Simulation summary

According to r2SCAN+rVV10, SnGe3 (Imm2) has a theoretical bandgap of 0.00 eV.
According to rev-vdW-DF2, C6H11NO2 (P-1) (+1.5% strain applied along the [010] axis) (remark: doubtful: a label or description may not fit the structure that was computed) has a theoretical bandgap of 4.92 eV.
At the PBEsol+DMFT level, MgMn4Se2Te3 (I-4m2) shows a theoretical bandgap of 2.16 eV.
According to DFT (LDA), LuOBr (Pmmn) (on the lattice of ScOBr) has a theoretical bandgap of 3.98 eV.